Simulation summary

RuNiGe2 (space group P21), +1% biaxial strain in the (010) plane by DFT-r2SCAN -> DOS at the Fermi level 0.139 states/eV per atom